{"formula": "ZrTaSi", "sg": "P4/nmm", "case": "neutral interstitial B atom (B_{i}), 24-site supercell", "xc": "HSE03+SOC", "density of states within about 0.4 eV of the Fermi level [states/eV per atom]": 0.363}